First-principles data

ZrNiGe2 (P4/nmm) / MACE-MPA-0 (machine-learned potential) / lowest Γ-point phonon frequency excluding acoustic modes (imaginary reported as negative): 93.78 cm^-1
Ta5Hf4Ni (P4/mmm) / GGA-PBEsol / lowest Γ-point phonon frequency excluding acoustic modes (imaginary reported as negative): 28.15 cm^-1